First-principles data

With HSE06+SOC, we obtain for hole-type charge carriers in thorium germanate [No. 88] a maximum PF/τ at room temperature of 26 ×10¹⁰ W/(m K² s), a maximum PF/τ at 600 K of 34 ×10¹⁰ W/(m K² s) and a maximum PF/τ at 900 K of 35 ×10¹⁰ W/(m K² s).
Calculations on SrMgP3O2N5 [No. 14] (300 K) with r2SCAN yield a cubic anharmonic force as a percentage of the harmonic force at classical thermal displacements of 12, a four-phonon scattering as a percentage of all scattering of heat-carrying phonons of 7 and a percentage of lattice thermal conductivity from wave-like tunnelling of 15.